With DFT-r2SCAN, we obtain for a (11-1) slab of monoclinic Li2In2SiSe6 (space group Cc) (remark: may be polar) a γ_surf of 0.35 J/m2.